Calculated properties

Crystal; Space group; System; Functional; Remark; Energy of formation [eV]
Sr₃GaO; No. 221; neutral Sr-on-Ga antisite defect (Sr(Ga)), pure-element reservoirs, 40-atom supercell; TM; doubtful: it includes the strain energy of another functional's geometry; 2.28
MgLa₁₄Bi; No. 123; neutral Mg-on-La antisite defect (Mg(La)) (site 5 of 5), pure-element reservoirs, 32-atom supercell; LDA; doubtful: it includes the strain energy of another functional's geometry; 0.29
SrHfCu₄Al₂; No. 187; neutral native Sr interstitial (Srᵢ), pure-element reservoirs, 32-atom supercell; r²SCAN; -; 2.32
HfNb₂VC₄; No. 139; neutral Nb-on-Hf antisite defect (Nb(Hf)), pure-element reservoirs, 32-atom supercell; r2SCAN+D3(BJ)-ATM+SOC; doubtful: it includes the strain energy of another functional's geometry; 0.79
Ni₅InTe; No. 123; neutral Ni-on-Te antisite defect (Ni(Te)), pure-element reservoirs, 28-atom supercell; GGA-PBEsol; -; 2.05
HfTi₂Ni₂Si₃; No. 6; neutral Ni-on-Ti antisite defect (Ni(Ti)) (9-fold site), pure-element reservoirs, 32-atom supercell; r2SCAN+rVV10; -; 0.92
Y₂Ni₄Ge₃Si; No. 115; neutral Ge-on-Ni antisite defect (Ge(Ni)) (site 1 of 3), pure-element reservoirs, 30-atom supercell; LDA; doubtful: it includes the strain energy of another functional's geometry; 0.56
SrAl2S4; Cccm; neutral Al vacancy, 28-atom cell, from the pure elements; GGA-PBEsol; -; 5.36
SrPdAuGa₂; No. 67; neutral Pd-on-Ga antisite defect (Pd(Ga)) (4-fold site), pure-element reservoirs, 30-atom supercell; rev-vdW-DF2; doubtful: it includes the strain energy of another functional's geometry; 0.22
HfPt₆Ga; No. 123; neutral Pt-site vacancy (V(Pt)) (next to 4 Ga and 8 Pt), pure-element reservoirs, 32-atom supercell; rev-vdW-DF2; doubtful: it includes the strain energy of another functional's geometry; 1.30
Cd₅ZnSe₃Te₃; No. 156; neutral Se-site vacancy (V(Se)) (site 2 of 3), pure-element reservoirs, 36-atom supercell; HSE; -; 3.55
BaAu₂O₂; No. 141; neutral native O interstitial (Oᵢ), pure-element reservoirs, 30-atom supercell; r²SCAN; -; 0.24
AgCrTiS₄; No. 10; neutral Ti-site vacancy (V(Ti)), pure-element reservoirs, 28-atom supercell; r²SCAN; -; 6.39
Sn2Ge13Si; Cm; neutral Sn interstitial, 32-atom cell, from the pure elements; AM05; doubtful: it includes the strain energy of another functional's geometry; 3.36
Cs4SSe; R-3m; neutral Se-on-S antisite, 24-atom cell, from the pure elements; HSE; doubtful: it includes the strain energy of another functional's geometry; -0.27
Sc4Pt2PdAg; R-3m; neutral Sc-on-Pt antisite, 32-atom cell, from the pure elements; PET-OMat-S (machine-learned potential); -; 3.23